First-principles data

formula	space group	theory	density [g/cm³]	mean distance to the nearest neighbour [Å]	lattice constant a [Å]	lattice constant b [Å]	lattice constant c [Å]	mean distance from Hg to its 4 nearest neighbours [Å]
ordered Zn₀.₇₅Hg₀.₂₅Se	Amm2	r2SCAN	5.781	2.469	4.098	9.808	10.19	2.643